DFT results

According to DFT-PBE, Al8C3SiGe2 in Cm has a mean distance from Si to its 4 nearest neighbours of 2.502 Å and a mean distance from Ge to its 4 nearest neighbours of 2.584 Å. According to DFT-PBEsol, SnSi₂O₆ in C2, #5 has a mean distance from Si to its 4 nearest neighbours of 1.632 Å.